First-principles data

[GGA-PBEsol] MgBi2O6 in No. 113: total energy with respect to the P42/mnm-ordered phase = 98.37 meV atom⁻¹
[HSEsol] Ru2VO6 in Cmmm (remark: doubtful: it includes the strain energy of another functional's geometry): total energy with respect to the P42/mnm-ordered phase = -15.63 meV atom⁻¹